- SrRu2Sb2 (space group I4/mmm): DFT (PBEsol) modulus of elasticity in shear 47 GPa, Young's modulus E 122 GPa
- marshite (copper(I) iodide): r2SCAN meta-GGA modulus of elasticity in shear 16 GPa, Young's modulus E 42 GPa
- Ca₂In (space group No. 62): r2SCAN+rVV10 modulus of elasticity in shear 18 GPa, Young's modulus E 46 GPa
- strontium subnitride (space group No. 166): r2SCAN+rVV10 modulus of elasticity in shear 11 GPa, Young's modulus E 30 GPa
- ordered GeTe₀.₇₅S₀.₂₅ (space group No. 160): r2SCAN+rVV10 modulus of elasticity in shear 24 GPa, Young's modulus E 60 GPa
- Au₂WO₄ (space group No. 2): r2SCAN meta-GGA modulus of elasticity in shear 20 GPa, Young's modulus E 55 GPa
- Mg₃Ag₂ (space group No. 139): r2SCAN+rVV10 modulus of elasticity in shear 32 GPa, Young's modulus E 81 GPa
- Y₃Pt₂Ga₉ (space group No. 71): r2SCAN+rVV10 modulus of elasticity in shear 63 GPa, Young's modulus E 156 GPa
- BaZn₂Sb₂ (space group No. 62): r2SCAN+rVV10 modulus of elasticity in shear 25 GPa, Young's modulus E 64 GPa
- LaHg₂Bi (space group No. 123): r2SCAN+rVV10 modulus of elasticity in shear 24 GPa, Young's modulus E 62 GPa
- terbium orthoferrite (space group No. 62): r2SCAN+U modulus of elasticity in shear 91 GPa, Young's modulus E 237 GPa
- CuGeAsS (space group No. 31): r2SCAN meta-GGA modulus of elasticity in shear 40 GPa, Young's modulus E 102 GPa
- La₅Al₉ (space group No. 166): r2SCAN meta-GGA modulus of elasticity in shear 41 GPa, Young's modulus E 102 GPa
- CaZrN₂ (space group No. 166): r2SCAN meta-GGA modulus of elasticity in shear 133 GPa, Young's modulus E 319 GPa
- Zr₂MoIn (space group No. 225): r2SCAN meta-GGA modulus of elasticity in shear 37 GPa, Young's modulus E 101 GPa
- GdNi₂Zn₃ (space group No. 191): r2SCAN meta-GGA modulus of elasticity in shear 51 GPa, Young's modulus E 134 GPa